DFT results

compound; space group; case; method; remark; result
gas-phase dissociation SnMe(OMe) → Sn(OMe) + CH3; -; -; CCSD(T)//ωB97X-D3(BJ); not checked against measurements; bond dissociation energy at 0 K 2.49 eV
the reactant complex of the gas-phase ligand exchange MoO2F2 + AlH(CH3)2 → MoH(O)2F + Al(CH3)2F; -; singlet; ωB97M-V//ωB97X-D3(BJ); not checked against measurements; relative enthalpy at 298 K (vs. separated reactants) -132.4 kJ/mol
t-ZrO₂:Pb (P42/nmc) with 9.38% Pb on the cation sublattice and 4.69% charge-compensating V_O on the O sublattice; -; zero external stress, random alloy modelled by one Zr₂₉Pb₃O₆₁ SQS; r²SCAN; "the same calculation in r2SCAN+rVV10 missed its lab check; the tetragonal cell is distorted, and is tetragonal only on average"; ΔE vs. Pca2_1 -21.7 meV per formula unit
amorphous HfO2 with 6.7 OH per nm²; -; "C atom (in C11H24HfN3; bonded to 3 H and N; one of 6 alike) of reacted HfCp(NMe2)3 (split into C9H17HfN2 (on O) and C2H7N (with H from the slab, with no bond to the surface)), coverage 0.84 per nm²"; r2SCAN+rVV10; "one small patch, and a learned potential made the glass; other products may be lower"; "shortest C–H bond length 1.09 Å; distance from C to its farthest bonded H neighbor 1.11 Å; C-N bond distance 1.45 Å; z − z(top heavy atom of the adsorbate-free surface) 1.4 Å"
the gas-phase dissociation Mg(NH2)(OiPr)⁻ → Mg(NH2)⁻ + OiPr; -; -; ωB97M-V//ωB97X-D3(BJ); not checked against measurements; dissociation energy (T = 0 K) 3.33 eV
gas-phase reaction AlMe2(OMe) → AlMe(OMe) + Me; -; -; a collision-limit estimate on ωB97M-V//PBE0-D3(BJ); not checked against measurements; "upper limit of log10 k∞ (k∞ in s⁻¹) at 200 °C -21.4; upper limit of log10 k∞ (k∞ in s⁻¹) at 300 °C -14.6; upper limit of log10 k∞ (k∞ in s⁻¹) at 400 °C -9.8"
CH3Br adsorbed on Si-terminated tetragonal WSi2(112); -; -; rev-vdW-DF2; -; "vibrational zero-point energy change accompanying adsorption 0.02 eV; net Bader charge of the adsorbate 0.06 e; ΔΦ_ads at an area of 1.24 nm² per adsorbate -0.51 eV; ω_max of the adsorbate (harmonic) 3103 cm-1"
gaseous In(hfac)3; -; from the crystal with space group P21/c, 4 formula units per primitive cell, hypothetical packing copied from the Cr analogue; rev-vdW-DF2; -; "molecular dipole moment 0.08 D; mean r(In–O) 2.160 Å"
amorphous Ga₂O₃; -; "Ga atom (bonded to 4 O; to 5 O without the defect; 3.81 Å from the defect) at an O vacancy (charge 0; the missing O was bonded to 3 Ga; nearest metals Ga at 1.6 Å, Ga at 1.6 Å, Ga at 3.0 Å, Ga at 3.1 Å and Ga at 3.8 Å)"; r²SCAN; "such values missed their lab check; a learned potential made the glass"; "nuclear quadrupole coupling constant C_Q of ⁷¹Ga -25.7 MHz; quadrupolar asymmetry parameter ηQ 0.27"
amorphous Si₃N₄ surface with 4.3 NH₂ nm⁻² and 4.3 NH nm⁻²; -; reaction NH2* + CF3C2H4SH → C3H4F3S* + NH3, supercell area 1.16 nm², p_gas = 10 Pa; transition-state theory on optB88-vdW//r2SCAN+rVV10; "r2SCAN+rVV10 missed its lab check on sticking probabilities; its edge-sharing tetrahedra may be unusually reactive; one patch of a glass that a learned potential made; the slab has a lower form"; "Arrhenius activation energy of the reaction from the adsorbed state at 250 °C 0.98 eV; log10 of the first-order rate constant for reaction of the adsorbed species, in s⁻¹, at 250 °C 2.3; log10 of the reverse rate constant in s⁻¹ at 250 °C 1.1; log10 of the reaction probability per surface collision at 250 °C -7.8"
SiH₃SiH₂SiH₂ adsorbed on the Si-terminated CoSi₂(111) surface precovered with 16.1 Si atoms/nm²; -; surface cell area 1.12 nm²; RPBE//rev-vdW-DF2; the same calculation in rev-vdW-DF2 missed its lab check on clean surfaces; E_f (vs. SiH₄(g), H₂(g)) -0.01 eV
α-cristobalite SiO₂(101) slab with a surface concentration of 4.9 F atoms per nm²; -; reaction Si* + F* + CH3COOH(g) → Si(CH3COO)* + HF(g) at a top Si atom (originally bonded to 3 O and 1 F), 1.63 nm² surface cell; ωB97M-V//r2SCAN+rVV10; not checked against measurements; ligand-uptake reaction energy 0.42 eV
the reaction CHC(O)CHCCHC* → CCHCCHCO* + CH* on Ru(0001); -; -; harmonic transition-state theory on r2SCAN+rVV10//rev-vdW-DF2; the same calculation in rev-vdW-DF2 missed its lab check on barriers; "log10 of the forward rate constant in s⁻¹ at 200 °C 10.0; log10 of the forward rate constant in s⁻¹ at 300 °C 10.7; log10 of the forward rate constant in s⁻¹ at 400 °C 11.2; base-10 logarithm of the per-site reverse rate constant in s⁻¹ at 300 °C and unit coverages 2.4"
magnesium oxide (MgO); -; nearest-neighbor B_Mg–V_O pair, energetically preferred configuration in each charge state; HSE; not checked against measurements; "hydrostatic strain-induced shift in formation energy for charge state q = +3 at ΔV/V = -1.5%, with EF at the valence band maximum 152 meV; hydrostatic strain-induced shift in formation energy for charge state q = +3 at ΔV/V = +1.5%, with EF at the valence band maximum -160 meV; formation energy relative to the unstrained crystal at -2% biaxial strain in the (001) plane, most stable orientation, defect charge +3, Fermi energy at the valence band edge 304 meV; formation energy relative to the unstrained crystal at +2% biaxial strain in the (001) plane, most stable orientation, defect charge +3, Fermi energy at the valence band edge -376 meV; strain-induced shift in formation energy for the lowest-energy defect orientation, uniaxial stress along [110], -1% strain, q = +3, EF = E_VBM 122 meV; strain-induced shift in formation energy for the lowest-energy defect orientation, uniaxial stress along [110], +1% strain, q = +3, EF = E_VBM 10 meV"
the reactant complex of the gas-phase ligand exchange RuCl2(CO)3 + AlH3 → RuHCl(CO)3 + AlH2Cl; -; singlet; ωB97X-D3(BJ); -; "molar entropy at 298 K and 1 bar referenced to the isolated reactants -141.2 J/(mol K); Hirshfeld partial charge summed over the first reactant's atoms 0.33 e"
amorphous Al2O3 with 7.2 OH per nm²; -; "reaction O-H* + GaCl3 → O-GaCl2* + HCl at a full inhibitor layer of (dimethylamino)trimethylsilane (bound by SiMe3(NMe2) + H* → SiC3H9* + C2H7N; 2.7 per nm²), less one molecule per cell,, 1.11 nm² cell, gas at 10 Pa"; transition-state theory on r2SCAN+rVV10; "not checked against measurements; from a constrained structure, not a true saddle; one patch of a glass that a learned potential made; the slab has a lower form; the true top may be higher; with estimated vibrations"; "Arrhenius activation energy of the reaction from the adsorbed state at 250 °C 1.23 eV; log10 of the prefactor of the reaction from the adsorbed state in s⁻¹ at 250 °C 13.1; log10 of the first-order rate constant for reaction of the adsorbed species, in s⁻¹, at 250 °C 1.2; log10 of the reaction probability per surface collision at 250 °C 0.0"
amorphous InGaZnO_x (In/Ga/Zn molar ratio 3/1/2); -; "Zn atom (bonded to 4 O; 2.26 Å from the defect) at interstitial H (charge +1; as a hydroxyl; nearest metals Zn at 2.3 Å, Zn at 2.5 Å, Zn at 2.5 Å, In at 2.6 Å and In at 2.7 Å)"; HSE06 on r2SCAN geometries; "such values missed their lab check; a learned potential made the glass; the sign means little, as η is near 1"; C_Q (e²qQ/h) of ⁶⁷Zn -21.6 MHz
bare Mo(110) substrate; -; ordered monolayer of the amine C4H11N (R-NH2 → RNH2*, R = butyl), coverage 4.77 molecules nm⁻², 1 per surface cell; rev-vdW-DF2; not checked against measurements; "ΔE_rxn per molecule (vs uncoated surface + gas, negative if favourable) -1.30 eV; areal reaction energy ΔE/A (uncoated surface and gas as reference, ΔE < 0 favorable) -6.2 eV/nm²; surface work function prior to functionalisation 4.83 eV"
HfZrO4; Pc; C on O's site next to a vacancy of O, an ordered alloy, in its lowest form at each charge; r²SCAN; not checked against measurements; "V_rel (q = 0) 4.1 Å³; formation energy sensitivity to equibiaxial tensile strain in the (001) plane for the defect with charge 0, ∂E_form/∂ε 15 meV/%; strain derivative of the defect formation energy under uniaxial tension along [100], charge state 0 94 meV/%"
ScCpCl adsorbed on Al/Sc-terminated Al3Sc(111); -; -; rev-vdW-DF2; -; "shortest Sc–Al bond length between adsorbate and surface 2.83 Å; shortest bond between an Sc atom of the adsorbate and an Sc atom of the surface 3.62 Å; shortest Cl–Sc bond length between adsorbate and surface 2.55 Å; maximum Sc–C bond distance in the adsorbate 2.48 Å; carbon–carbon bond length in the adsorbate 1.42 Å; d(Sc–Cl) in the adsorbate 2.50 Å"
2H-MoS2 (P63/mmc) with Nb on 2% of the Mo sites (3.7×10²⁰ cm⁻³); -; bulk layered crystal, periodic array of neutral dopants, at the undoped r2SCAN+rVV10 lattice, no spin-orbit coupling; TASK on r2SCAN+rVV10 geometries; not checked against measurements; free-hole count per dopant 1
hydrogenated amorphous silicon nitride (SiN:H) with 20% H (modelled as Si44N62H26); -; reaction Si-H + HF → Si-F + H2 of one molecule with one Si-H bond, at one 1.49 Å bond picked for a low product, with the attacked Si bonded to 1 H and 3 N, and the leaving H to 1 Si; r2SCAN+rVV10; "this method missed its lab check on reaction energies; the glass is a bond-switching model"; E(reacted glass) + E(gas-phase by-product) − E(pristine glass) − E(gas-phase reactant) -1.69 eV
HfMoSi; Pnma; r2SCAN structure, axes b < a < c; HSE06 + Boltzmann transport with a constant mean free path; not checked against measurements; "transverse Lorentz-force magnetoresistance Δρ/ρ (mean over three axes, B × MFP = 100 T nm) 2.7 %; transverse Lorentz-force magnetoresistance Δρ/ρ (mean over three axes, B × MFP = 1000 T nm) 76 %; orbital magnetoresistance with field parallel to current (average of three axes, B times mean free path = 100 T nm) 1.1 %; orbital magnetoresistance with field parallel to current (average of three axes, B times mean free path = 1000 T nm) 20 %"
amorphous InGaZnO4; -; "H atom (neighbours Zn at 1.72 Å (which has 4 O), Ga at 1.77 Å (4 O); nearest O at 2.58 and 2.64 Å) at an O vacancy holding two H (charge +2; as one H on metal and a hydroxyl; the missing O was bonded to 2 Ga and 1 Zn; nearest metals Ga at 2.0 Å, Zn at 2.1 Å, Ga at 2.5 Å, Ga at 3.1 Å and In at 3.4 Å)"; LAK on r2SCAN geometries; "such values missed their lab check, which had only other elements; a learned potential made the glass"; "electric quadrupole coupling constant C_Q of the ²H nucleus 0.075 MHz; quadrupolar asymmetry parameter ηQ 0.03"